First-principles data

Q: What does DFT (r2SCAN) give for the monoclinic Ru6TaV3 (31-1) surface (space group P2_1/m, monoclinic)?
A: The surface energy γ is 2.68 J/m².

Q: What does DFT (r2SCAN) give for the (111) surface of Sr2ErNbO6 (space group C2/m)?
A: The surface energy γ is 1.18 J/m².

Task: estimate the DFT (r2SCAN) result for the hexagonal FeN4V3 (11-21) surface (space group P6_3/mmc, hexagonal).
Answer: surface energy γ 2.90 J/m²

Q: What does DFT (r2SCAN) give for the cubic AlGaPt (110) surface (space group F-43m, cubic)?
A: The surface energy γ is 1.32 J/m².